| Formula | Space group | Case | Theory | Remark | ²⁹Si a_iso [MHz] | Axial spin-dipolar term b of the ²⁹Si A-tensor (A∥ = a_iso + 2b) [MHz] |
|---|---|---|---|---|---|---|
| 4H-SiC | P63mc | vanadium (V, which isn't a vacancy) on Si's site next to interstitial H, 4H polytype, charge -2, spin 1, on the quasi-cubic site of Si, about Cs symmetry, nucleus: Si with 4 C at 1.84 to 1.96 Å and 1 H at 1.86 Å, 2.97 Å from the atom with the most spin | PBEsol on HSE06 geometries | the isotropic part lacks core polarization | -18.4 | -0.69 |